CrKO₈S₂ in P3̄ was studied in r2SCAN (remark: doubtful), where its harmonic average of the effective mass of holes over crystal directions equals 8.619 m_e.

Within r2SCAN, Al₅AsIn₂P₆ in R3m ((112̄0) biaxial strain, ε = +1.5%) is found to have a harmonic average of the effective mass of holes over crystal directions of 0.350 m_e, an energy relative to the unstrained structure of 5.181 meV atom⁻¹ and a mean in-plane normal stress in the tension-positive convention of 2.473 GPa.